Relaxed structures from a DFT study of Ti on Si's site at the perfect 60° dislocation in Si (Fd-3m)

They can include metastable forms and reference structures, such as a clean host or a free molecule. Learned potentials proposed many of the starting structures, and made any amorphous part.

The defect in the dipole's cell (Si575Ti, charge +2), relaxed in r2SCAN:
576
Lattice="18.2425 -18.9558 -1.0481 21.6862 18.9558 0.6063 0 0 15.3992" pbc="T T T"
Si 25.993 0.395 -0.254
Si 23.838 -0.426 -0.206
Si 17.626 -2.76 -0.071
Si 19.816 -16.202 0.011
Si 22.102 -15.403 0.022
Si 20.052 -6.721 0.045
Si 22.266 -5.927 0.043
Si 15.473 -3.596 -0.002
Si 22.108 -3.56 -0.042
Si 24.328 -2.758 -0.022
Si 15.465 -15.434 0.063
Si 15.634 -13.083 0.136
Si 22.273 -13.034 0.07
Si 17.84 -12.252 0.087
Si 24.548 -12.27 0.109
Si 17.892 -9.891 0.105
Si 24.596 -9.874 0.105
Si 20.103 -9.086 0.078
Si 13.5 -6.832 0.143
Si 26.848 -6.647 0.116
Si 15.643 -5.949 0.08
Si 29.107 -3.292 0.125
Si 11.297 -3.174 0.138
Si 13.542 -9.151 0.174
Si 26.853 -9.073 0.164
Si 29.097 -5.749 0.18
Si 11.343 -9.884 0.346
Si 10.89 -0.925 0.326
Si 31.538 -2.606 0.371
Si 9.13 -6.143 0.478
Si 38.785 -0.424 0.518
Si 32.176 -0.274 0.451
Si 34.47 0.4 0.532
Si 6.916 -6.791 0.603
Si 9.144 -3.858 0.592
Si 34.931 2.73 0.728
Si 4.993 -2.745 0.757
Si 30.814 3.848 0.9
Si 33.031 6.767 0.886
Si 5.432 -0.409 0.97
Si 7.706 0.314 1.037
Si 1.135 0.41 0.975
Si 30.816 6.13 1.026
Si 8.398 2.622 1.132
Si 28.604 9.858 1.135
Si 28.695 3.082 1.346
Si 10.841 3.293 1.338
Si 10.841 5.746 1.292
Si 26.467 6.766 1.298
Si 13.087 9.062 1.312
Si 26.414 9.099 1.284
Si 24.304 13.064 1.346
Si 24.496 3.562 1.448
Si 17.678 5.912 1.427
Si 24.312 5.916 1.373
Si 13.094 6.636 1.355
Si 19.891 6.706 1.423
Si 19.837 9.072 1.397
Si 15.342 9.865 1.373
Si 22.05 9.873 1.369
Si 22.098 12.235 1.395
Si 15.388 12.261 1.374
Si 17.662 13.023 1.414
Si 24.461 15.417 1.423
Si 29.248 0.779 1.531
Si 15.623 2.727 1.488
Si 22.331 2.739 1.517
Si 17.835 3.546 1.506
Si 17.827 15.392 1.467
Si 20.113 16.187 1.478
Si 13.974 -0.453 1.667
Si 20.546 -0.415 1.707
Si 16.114 0.39 1.654
Si 22.733 0.398 1.713
Si 27.242 -0.315 1.765
Si 18.747 -15.403 1.945
Si 18.755 -3.566 1.871
Si 25.554 -3.505 1.941
Si 14.375 -2.803 1.916
Si 20.944 -2.762 1.86
Si 16.509 -16.24 1.97
Si 18.928 -13.041 2.003
Si 21.167 -12.24 1.995
Si 21.222 -9.87 2.004
Si 16.802 -9.094 2.035
Si 23.46 -9.082 2.019
Si 16.741 -6.74 2.007
Si 23.424 -6.701 1.981
Si 18.927 -5.927 1.961
Si 25.661 -5.889 2.02
Si 12.361 -3.905 2.044
Si 27.805 -2.633 1.999
Si 14.589 -12.255 2.071
Si 14.618 -9.92 2.097
Si 27.976 -9.92 2.108
Si 30.231 -6.616 2.131
Si 12.437 -6.186 2.119
Si 32.52 -5.877 2.25
Si 10.24 -9.162 2.306
Si 32.643 -3.49 2.291
Si 10.231 -6.863 2.367
Si 34.987 -2.762 2.356
Si 35.49 -0.429 2.449
Si 31.367 0.69 2.445
Si 5.867 -5.966 2.548
Si 8.127 -2.949 2.548
Si 37.759 0.377 2.462
Si 5.941 -3.64 2.653
Si 33.981 3.63 2.679
Si 10.843 -0.891 2.772
Si 31.78 2.966 2.787
Si 34.072 5.955 2.786
Si 2.183 -0.397 2.902
Si 4.471 0.406 2.937
Si 8.565 -0.665 2.958
Si 4.95 2.743 2.995
Si 29.719 6.833 2.986
Si 29.699 9.133 3.041
Si 7.297 3.467 3.058
Si 7.42 5.858 3.091
Si 27.562 6.021 3.224
Si 9.709 6.601 3.194
Si 11.964 9.905 3.217
Si 25.32 9.913 3.204
Si 12.148 2.627 3.317
Si 27.65 3.69 3.341
Si 14.285 5.878 3.3
Si 21.014 5.912 3.35
Si 16.521 6.692 3.338
Si 23.202 6.715 3.3
Si 16.481 9.073 3.306
Si 23.143 9.073 3.284
Si 18.72 9.859 3.321
Si 18.772 12.229 3.336
Si 25.351 12.245 3.251
Si 21.013 13.028 3.329
Si 19.002 2.747 3.447
Si 25.56 2.775 3.405
Si 14.396 3.496 3.377
Si 21.192 3.552 3.427
Si 21.189 15.39 3.393
Si 23.432 16.22 3.372
Si 12.689 0.31 3.496
Si 17.224 -0.42 3.617
Si 19.393 0.399 3.606
Si 23.916 -0.404 3.669
Si 26.08 0.468 3.656
Si 15.485 -3.598 3.843
Si 22.109 -3.558 3.807
Si 17.635 -2.764 3.785
Si 24.327 -2.749 3.83
Si 19.816 -16.2 3.862
Si 15.47 -15.434 3.909
Si 22.099 -15.397 3.87
Si 22.271 -13.03 3.92
Si 17.845 -12.253 3.937
Si 20.105 -9.086 3.927
Si 20.052 -6.72 3.892
Si 15.644 -5.953 3.936
Si 22.266 -5.926 3.892
Si 11.219 -2.991 3.851
Si 15.637 -13.078 3.979
Si 24.545 -12.267 3.957
Si 17.893 -9.891 3.954
Si 24.595 -9.874 3.954
Si 26.852 -9.077 4.014
Si 13.514 -6.869 4.047
Si 26.844 -6.653 3.969
Si 29.098 -5.769 4.033
Si 29.094 -3.321 3.987
Si 13.548 -9.18 4.053
Si 11.342 -9.902 4.201
Si 31.526 -2.658 4.216
Si 9.139 -6.093 4.317
Si 32.163 -0.346 4.35
Si 6.924 -6.753 4.447
Si 9.137 -3.796 4.416
Si 38.798 -0.432 4.378
Si 34.465 0.396 4.382
Si 5.015 -2.746 4.623
Si 34.931 2.733 4.578
Si 33.022 6.747 4.741
Si 1.125 0.413 4.823
Si 30.808 3.791 4.78
Si 5.527 -0.42 4.861
Si 30.807 6.087 4.873
Si 7.873 0.293 4.975
Si 8.43 2.628 4.993
Si 28.601 9.896 4.983
Si 10.848 5.75 5.147
Si 26.431 6.848 5.106
Si 26.398 9.16 5.114
Si 10.857 3.3 5.197
Si 24.3 5.936 5.226
Si 13.099 6.638 5.207
Si 13.089 9.062 5.163
Si 19.837 9.073 5.246
Si 15.346 9.86 5.225
Si 22.051 9.874 5.216
Si 22.098 12.237 5.245
Si 15.393 12.253 5.229
Si 24.31 13.06 5.198
Si 15.613 2.727 5.333
Si 28.725 2.965 5.3
Si 24.452 3.582 5.312
Si 17.674 5.91 5.276
Si 19.889 6.706 5.271
Si 17.666 13.015 5.266
Si 17.836 15.381 5.322
Si 24.474 15.417 5.283
Si 20.117 16.182 5.329
Si 22.302 2.747 5.371
Si 17.831 3.541 5.352
Si 13.841 -0.498 5.489
Si 20.544 -0.416 5.544
Si 16.01 0.379 5.486
Si 22.709 0.403 5.534
Si 18.758 -3.571 5.724
Si 20.943 -2.763 5.709
Si 27.253 -0.33 5.65
Si 16.511 -16.237 5.821
Si 18.75 -15.406 5.798
Si 21.167 -12.242 5.848
Si 23.418 -6.707 5.832
Si 18.933 -5.93 5.812
Si 12.288 -3.734 5.806
Si 25.542 -3.513 5.79
Si 14.377 -2.805 5.754
Si 18.928 -13.044 5.856
Si 14.598 -12.274 5.925
Si 21.219 -9.873 5.855
Si 16.805 -9.096 5.885
Si 23.458 -9.087 5.871
Si 16.748 -6.74 5.858
Si 12.389 -6.058 5.934
Si 25.654 -5.895 5.872
Si 27.791 -2.647 5.853
Si 14.633 -9.948 5.956
Si 27.976 -9.918 5.959
Si 30.232 -6.62 5.988
Si 10.243 -9.141 6.145
Si 32.522 -5.882 6.103
Si 32.645 -3.496 6.15
Si 10.223 -6.839 6.206
Si 34.99 -2.765 6.205
Si 35.489 -0.432 6.304
Si 37.762 0.378 6.313
Si 31.377 0.65 6.296
Si 5.883 -5.954 6.406
Si 8.189 -2.946 6.423
Si 29.092 0.875 6.4
Si 5.985 -3.626 6.517
Si 34.001 3.626 6.541
Si 31.815 2.938 6.648
Si 34.078 5.951 6.637
Si 2.156 -0.396 6.741
Si 4.427 0.416 6.751
Si 4.945 2.747 6.839
Si 29.71 6.855 6.814
Si 8.767 -0.72 6.915
Si 7.294 3.48 6.9
Si 7.417 5.867 6.937
Si 29.703 9.153 6.877
Si 27.504 6.174 7.036
Si 9.708 6.605 7.044
Si 27.574 3.893 7.089
Si 23.141 9.084 7.136
Si 11.965 9.903 7.07
Si 25.323 9.917 7.066
Si 25.362 12.252 7.108
Si 12.153 2.597 7.176
Si 25.563 2.785 7.234
Si 14.397 3.487 7.231
Si 14.285 5.872 7.154
Si 21.011 5.916 7.201
Si 16.52 6.688 7.192
Si 23.197 6.73 7.152
Si 16.48 9.07 7.16
Si 18.72 9.857 7.174
Si 18.769 12.227 7.192
Si 21.01 13.024 7.181
Si 21.18 15.387 7.248
Si 23.418 16.218 7.219
Si 18.991 2.747 7.299
Si 21.177 3.555 7.281
Si 17.21 -0.418 7.434
Si 12.755 0.285 7.42
Si 19.386 0.398 7.436
Si 23.816 -0.407 7.496
Si 25.957 0.434 7.469
Si 17.625 -2.759 7.628
Si 19.814 -16.205 7.719
Si 22.101 -15.405 7.726
Si 20.049 -6.723 7.745
Si 22.262 -5.928 7.743
Si 15.473 -3.595 7.698
Si 22.103 -3.562 7.656
Si 24.313 -2.743 7.676
Si 15.48 -15.437 7.767
Si 15.638 -13.085 7.838
Si 22.272 -13.036 7.773
Si 17.843 -12.253 7.789
Si 24.547 -12.272 7.811
Si 17.892 -9.892 7.806
Si 24.594 -9.877 7.806
Si 20.103 -9.088 7.779
Si 13.501 -6.83 7.842
Si 26.844 -6.652 7.819
Si 15.644 -5.948 7.78
Si 29.095 -3.311 7.838
Si 11.299 -3.17 7.838
Si 13.543 -9.148 7.873
Si 26.851 -9.077 7.865
Si 29.097 -5.763 7.885
Si 11.344 -9.879 8.043
Si 10.892 -0.922 8.025
Si 31.534 -2.642 8.067
Si 9.131 -6.136 8.179
Si 32.208 -0.333 8.221
Si 6.916 -6.78 8.304
Si 9.146 -3.853 8.291
Si 38.777 -0.426 8.252
Si 34.486 0.39 8.251
Si 34.951 2.723 8.433
Si 4.994 -2.745 8.459
Si 30.795 3.848 8.592
Si 33.029 6.773 8.579
Si 5.432 -0.41 8.671
Si 7.706 0.313 8.737
Si 1.131 0.407 8.692
Si 30.814 6.13 8.699
Si 8.398 2.622 8.832
Si 28.598 9.872 8.835
Si 29.034 0.927 8.855
Si 28.632 3.179 8.995
Si 10.842 3.292 9.037
Si 10.842 5.745 8.993
Si 26.424 6.843 8.994
Si 13.089 9.059 9.014
Si 26.393 9.153 8.988
Si 24.306 13.06 9.048
Si 24.451 3.584 9.143
Si 17.678 5.913 9.129
Si 24.291 5.937 9.076
Si 13.096 6.634 9.056
Si 19.892 6.707 9.124
Si 19.838 9.072 9.099
Si 15.344 9.863 9.079
Si 22.051 9.875 9.07
Si 22.098 12.236 9.096
Si 15.388 12.259 9.089
Si 17.663 13.021 9.122
Si 24.462 15.414 9.125
Si 15.625 2.728 9.19
Si 22.301 2.747 9.219
Si 17.836 3.547 9.208
Si 17.825 15.391 9.187
Si 20.111 16.185 9.187
Si 13.976 -0.451 9.368
Si 20.519 -0.416 9.404
Si 27.171 -0.302 9.415
Si 16.117 0.391 9.356
Si 22.69 0.403 9.399
Si 18.752 -3.568 9.57
Si 25.542 -3.5 9.634
Si 14.376 -2.801 9.617
Si 20.939 -2.762 9.558
Si 16.499 -16.243 9.685
Si 18.741 -15.406 9.652
Si 18.924 -13.044 9.707
Si 21.164 -12.241 9.697
Si 21.219 -9.872 9.705
Si 16.797 -9.099 9.734
Si 23.458 -9.083 9.72
Si 16.738 -6.744 9.707
Si 23.421 -6.702 9.68
Si 18.924 -5.93 9.661
Si 25.655 -5.886 9.719
Si 12.362 -3.902 9.744
Si 27.783 -2.611 9.692
Si 14.577 -12.264 9.767
Si 14.613 -9.926 9.795
Si 27.975 -9.922 9.809
Si 30.227 -6.621 9.838
Si 12.439 -6.184 9.818
Si 10.242 -9.157 10.003
Si 32.511 -5.867 9.961
Si 32.617 -3.474 10.02
Si 31.125 0.699 10.033
Si 10.233 -6.859 10.066
Si 34.965 -2.755 10.067
Si 8.128 -2.948 10.249
Si 35.42 -0.416 10.212
Si 37.716 0.379 10.189
Si 5.868 -5.965 10.252
Si 5.942 -3.639 10.355
Si 31.765 2.926 10.446
Si 33.963 3.609 10.366
Si 10.845 -0.891 10.471
Si 34.059 5.939 10.475
Si 2.189 -0.401 10.609
Si 4.475 0.405 10.64
Si 8.567 -0.665 10.658
Si 4.951 2.742 10.697
Si 29.722 6.837 10.666
Si 29.703 9.136 10.733
Si 7.298 3.466 10.759
Si 7.42 5.857 10.792
Si 27.538 6.1 10.895
Si 9.709 6.599 10.895
Si 11.963 9.902 10.919
Si 25.316 9.922 10.925
Si 12.149 2.627 11.018
Si 27.615 3.798 10.988
Si 14.287 5.877 11.002
Si 16.522 6.691 11.042
Si 23.198 6.723 11.007
Si 16.482 9.071 11.011
Si 23.14 9.078 10.99
Si 18.722 9.857 11.024
Si 18.774 12.227 11.042
Si 25.35 12.251 10.963
Si 21.015 13.025 11.032
Si 25.556 2.795 11.07
Si 14.398 3.495 11.079
Si 21.187 3.555 11.136
Si 21.011 5.914 11.056
Si 21.191 15.387 11.099
Si 23.435 16.216 11.076
Si 12.691 0.31 11.197
Si 18.999 2.747 11.156
Si 17.223 -0.421 11.324
Si 23.883 -0.399 11.335
Si 19.391 0.399 11.313
Si 26.033 0.473 11.311
Si 15.484 -3.6 11.544
Si 22.108 -3.557 11.504
Si 17.635 -2.765 11.486
Si 24.324 -2.739 11.526
Si 19.815 -16.2 11.564
Si 15.435 -15.441 11.612
Si 22.098 -15.397 11.571
Si 22.27 -13.03 11.62
Si 17.832 -12.258 11.637
Si 20.1 -9.088 11.627
Si 20.05 -6.721 11.591
Si 15.642 -5.956 11.636
Si 22.264 -5.925 11.591
Si 11.22 -2.992 11.551
Si 15.62 -13.085 11.679
Si 24.544 -12.267 11.657
Si 17.887 -9.895 11.654
Si 24.593 -9.875 11.653
Si 26.848 -9.077 11.713
Si 13.513 -6.873 11.747
Si 26.837 -6.653 11.667
Si 29.084 -5.766 11.73
Si 29.074 -3.319 11.677
Si 13.544 -9.185 11.751
Si 11.339 -9.911 11.896
Si 31.468 -2.598 11.922
Si 9.14 -6.095 12.017
Si 6.927 -6.76 12.148
Si 9.138 -3.797 12.117
Si 38.792 -0.43 12.081
Si 31.845 -0.222 12.106
Si 34.268 0.419 12.103
Si 5.018 -2.747 12.325
Si 34.885 2.725 12.285
Si 30.807 3.761 12.435
Si 33.016 6.736 12.431
Si 1.122 0.414 12.522
Si 30.807 6.057 12.542
Si 5.535 -0.422 12.561
Si 7.878 0.293 12.675
Si 8.432 2.628 12.693
Si 28.738 2.81 12.747
Si 28.607 9.887 12.682
Si 10.848 5.75 12.847
Si 26.442 6.835 12.822
Si 26.406 9.152 12.833
Si 10.857 3.3 12.897
Si 24.305 5.935 12.93
Si 13.099 6.638 12.907
Si 13.089 9.062 12.864
Si 15.344 9.863 12.926
Si 22.051 9.873 12.923
Si 22.1 12.235 12.949
Si 15.389 12.258 12.933
Si 24.311 13.059 12.909
Si 15.612 2.726 13.037
Si 24.475 3.58 12.996
Si 17.675 5.907 12.98
Si 19.89 6.703 12.977
Si 19.838 9.07 12.95
Si 17.663 13.018 12.967
Si 17.827 15.385 13.025
Si 24.478 15.415 12.988
Si 20.111 16.183 13.029
Si 22.318 2.751 13.076
Si 17.831 3.539 13.058
Si 13.841 -0.5 13.191
Si 27.294 -0.285 13.19
Si 16.01 0.377 13.19
Si 22.725 0.407 13.227
Si 20.555 -0.415 13.252
Si 18.759 -3.571 13.425
Si 20.947 -2.763 13.409
Si 16.495 -16.236 13.516
Si 18.739 -15.406 13.495
Si 21.164 -12.242 13.547
Si 23.421 -6.702 13.53
Si 18.932 -5.931 13.512
Si 12.287 -3.739 13.507
Si 25.553 -3.496 13.484
Si 14.376 -2.808 13.454
Si 27.791 -2.603 13.538
Si 18.923 -13.044 13.553
Si 14.576 -12.286 13.625
Si 21.219 -9.872 13.554
Si 16.798 -9.101 13.585
Si 23.458 -9.084 13.57
Si 16.746 -6.743 13.558
Si 12.388 -6.064 13.634
Si 25.656 -5.885 13.572
Si 14.624 -9.957 13.656
Si 27.975 -9.916 13.657
Si 30.228 -6.612 13.682
Si 10.244 -9.152 13.843
Si 32.513 -5.859 13.796
Si 32.622 -3.464 13.837
Si 10.222 -6.848 13.905
Si 34.972 -2.75 13.897
Si 35.432 -0.409 13.967
Si 37.727 0.383 13.995
Si 5.885 -5.96 14.107
Si 8.189 -2.949 14.123
Si 30.893 0.694 14.139
Si 5.986 -3.63 14.218
Si 33.931 3.601 14.242
Si 31.734 2.89 14.349
Si 34.053 5.928 14.336
Si 2.165 -0.395 14.434
Si 4.434 0.417 14.447
Si 4.948 2.748 14.537
Si 29.751 6.829 14.505
Si 8.767 -0.723 14.616
Si 7.296 3.482 14.599
Si 7.418 5.868 14.636
Si 29.705 9.134 14.574
Ti 28.394 1.321 14.694
Si 27.668 3.804 14.746
Si 27.563 6.109 14.724
Si 9.708 6.607 14.743
Si 23.146 9.078 14.84
Si 11.963 9.909 14.768
Si 25.331 9.903 14.781
Si 25.367 12.242 14.816
Si 12.151 2.596 14.876
Si 25.6 2.767 14.914
Si 14.394 3.485 14.932
Si 14.283 5.87 14.854
Si 21.018 5.911 14.906
Si 16.518 6.687 14.891
Si 23.206 6.722 14.857
Si 16.479 9.068 14.858
Si 18.718 9.856 14.873
Si 18.769 12.226 14.889
Si 21.009 13.024 14.88
Si 21.182 15.386 14.943
Si 23.419 16.221 14.916
Si 19 2.745 15.002
Si 21.19 3.549 14.986
Si 17.218 -0.418 15.137
Si 12.751 0.283 15.12
Si 19.397 0.397 15.142
